Calculated properties

## InAlP2 (P-4m2) with Ge on 6.25% of the Al sites (6.8×10²⁰ cm⁻³), ordered alloy, periodic array of neutral dopants, at the undoped r2SCAN lattice, no spin-orbit coupling
TASK on r2SCAN geometries results
remark: not checked against measurements
calculated band center of the majority-spin Ge s states within the gap relative to E<sub>VBM</sub>: 1.85 eV
calculated lowest energy of the majority-spin Ge s-like state in the forbidden gap, measured from the valence-band maximum: 1.72 eV
calculated E<sub>top</sub> of the majority-spin Ge s gap level − E<sub>VBM</sub>: 1.94 eV
occupancy of the majority-spin in-gap Ge s level: 100 %
Ge-projected weight of the majority-spin Ge s level within the bandgap: 29 %